Simulation summary

compound & space group & theory & remark & result \\
\hline
ZrNb2Mo intermetallic & P4/mmm & r2SCAN meta-GGA & - & reflectance (λ = 450 nm) 59 %; reflectance (λ = 550 nm) 59 %; reflectance (λ = 633 nm) 63 %; reflectance (λ = 650 nm) 64 % \\
Sr4BiAsI2 & P2/m & r2SCAN+rVV10 shifted to the HSE06 gap & - & computed absorption edge offset above E_g 0.32 eV; lowest photon energy with direct absorption coefficient α_dir ≥ 10 μm⁻¹ 2.41 eV; optical absorption coefficient for vertical transitions at a wavelength of 589 nm 4.6 per μm; ideal PCE at 0.5 μm absorber thickness (direct transitions only) 24.7 % \\
CuAg3 intermetallic & P4/nmm & r2SCAN meta-GGA & metallic, and in good metals electrons carry most of the heat & Pugh's ductility index (B/G) 3.69; compressional wave velocity 3.89 km s⁻¹; v_t 1.74 km s⁻¹; average elastic wave velocity v_m 1.96 km s⁻¹; Debye temperature T_D 232 K; minimum lattice thermal conductivity 0.65 W/m·K \\
indium vanadium oxide In3VO7 & Cmcm & r2SCAN+SOC & - & spin splitting of the valence band 0.00 meV; k-linear spin-splitting coefficient of the valence band 0.00 eV Å; spin splitting of the conduction band 0.00 meV; k-linear conduction-band spin-splitting coefficient 0.00 eV Å \\
barium tin vanadium oxide BaSnV2O8 & P-3 & HSE06 hybrid DFT & - & computed E_g^dir 5.07 eV; computed band gap with SOC 4.95 eV; computed min. direct gap (incl. SOC) 5.07 eV \\
C30H30HgN4 & P-1 & r2SCAN+rVV10 & - & electron effective mass m* along a direction tilted 2° from the reciprocal axis a* 0.86 m₀; effective electron mass along a direction 4° from [010] 1.9 m₀; electron effective mass along the c axis 36 m₀ \\
zirconium aluminum germanide Zr4AlGe & P4/mcc & r2SCAN meta-GGA & - & 4d-projected local density of states at the Fermi level per eV per zirconium atom 0.86; 3p-projected local density of states at the Fermi level per eV per aluminum atom 0.37; 4s-projected local density of states at the Fermi level per eV per germanium atom 0.014; 4p-projected local density of states at the Fermi level per eV per germanium atom 0.17 \\
strontium vanadium sulfide SrV4S7 & P21/c & r2SCAN meta-GGA & - & per-atom electron population of the occupied V(3d) states 3.7; barycentre of the filled part of the V 3d band referenced to the Fermi energy -2.21 eV; per-atom electron population of the occupied S(3p) states 4.8; barycentre of the filled part of the S 3p band referenced to the Fermi energy -3.56 eV \\
uranium niobium oxide UNb2O7 & Cmcm & r2SCAN+U & - & C44 30.4 GPa; C55 60.3 GPa; C66 43.7 GPa \\
TlMoH2Cl8 & P-1 & r2SCAN+U+rVV10 shifted to the HSE06 gap & - & long-wavelength refractive index 2.20; high-frequency relative permittivity 4.84; n(589 nm) 2.62; Δn(λ → ∞) 0.218; refractive-index anisotropy at 589 nm 0.385; lowest photon energy with direct absorption coefficient α_dir ≥ 1 μm⁻¹ 1.47 eV \\
strontium bismuth aluminum oxide SrBi2Al2O7 & R32 & r2SCAN meta-GGA & - & density of states effective mass for electrons 3.5 m₀; effective density of states at the conduction band edge at 300 K 1.6e+20 cm^-3; ΔE to next CB 1.14 eV; m_h* 13 m₀; hole density-of-states effective mass 21 m₀; valence band effective density of states N_v at 300 K 2.4e+21 cm^-3 \\
copper niobium selenide CuNb3Se6 & P63/mcm & r2SCAN meta-GGA & - & average Cu Bader charge 0.56 e; average Nb Bader charge 1.47 e; average Se Bader charge -0.83 e \\
francium nickel chloride Fr2NiCl4 & I4/mmm & r2SCAN+U+rVV10 & - & density of states effective mass for electrons 5.1 m₀; effective density of states at the conduction band edge at 300 K 2.9e+20 cm^-3; E(next same-spin CB) − E(lowest CB) 0.28 eV; m_h* 3.8 m₀; hole density-of-states effective mass 10 m₀; valence band effective density of states N_v at 300 K 8.1e+20 cm^-3 \\
Y2Rh3Au intermetallic & R-3m & r2SCAN meta-GGA & - & ρλ product along the least favorable axis 13.8 ×10⁻¹⁶ Ω m² \\
YZr2RhPt2Zn3 & Amm2 & r2SCAN meta-GGA & - & average Bader volume of Y 14.3 Å³; average Bader volume of Zr 14.2 Å³; average Bader volume of Rh 21.0 Å³; average Bader volume of Pt 25.6 Å³; average Bader volume of Zn 15.3 Å³ \\
Zr6Fe5Co intermetallic & Immm & r2SCAN meta-GGA & - & computed bandgap energy 0.00 eV \\
MgAlCrO4 spinel & Imma & r2SCAN+U & - & elastic shear modulus 93.6 GPa; elastic modulus (E) 242 GPa; Poisson's coefficient ν 0.29; D_calc 4.00 g/cc; bulk modulus B 193 GPa; A^U 0.75 \\
C12H14N6O & Cc & r2SCAN+rVV10 & - & hydrostatic pressure coefficient of the energy gap -80.3 meV/GPa; computed band-gap deformation potential dE_g/d ln V 0.92 eV; computed direct band gap deformation potential ∂E_g,dir/∂ln V 0.93 eV; bulk modulus B 11.4 GPa \\
scandium iron silicide ScFeSi2 & Pbam & r2SCAN meta-GGA & - & ΔE_f -0.56 eV per atom \\
calcium rhodium palladium germanide CaRhPdGe2 & I-4m2 & r2SCAN meta-GGA & - & ħω_p 4.26 eV; rms band velocity at the Fermi level 4.92 ×10⁵ m/s; resistivity–mean free path product (ρλ) 14.1 ×10⁻¹⁶ Ω m²; ħω_p,min 4.20 eV; largest principal value of ω_p 4.36 eV; ρλ product along the best axis 13.4 ×10⁻¹⁶ Ω m² \\
NbMn2Ga5 intermetallic & I4/mmm & r2SCAN meta-GGA & metallic, and in good metals electrons carry most of the heat & Pugh's ductility index (B/G) 1.68; compressional wave velocity 5.06 km s⁻¹; v_t 2.92 km s⁻¹; average elastic wave velocity v_m 3.24 km s⁻¹; Debye temperature T_D 394 K; minimum lattice thermal conductivity 1.0 W/m·K \\
lithium niobium oxide LiNb2O4 & Pnnm & HSE06 hybrid DFT & - & computed bandgap energy 0.00 eV \\
Eu4AsSe3 & I4/mmm & r2SCAN+rVV10 & - & reflectance (λ = 450 nm) 24 %; reflectance (λ = 550 nm) 22 %; reflectance (λ = 633 nm) 20 %; reflectance (λ = 650 nm) 20 % \\
LiTlTeSe3 & Cmcm & r2SCAN+rVV10 & - & real dielectric function ε_1(633 nm) 13; absorptive part ε_2 of the complex permittivity for 633 nm light 24 \\